compound; symmetry; system; method; minimum Cr–Cr separation [Å]
Ni8CrIn7; Cmmm; middle dopant pair; r2SCAN; 4.360
Ta4CrCo7; Cm; close dopant pair; PBEsol; 2.354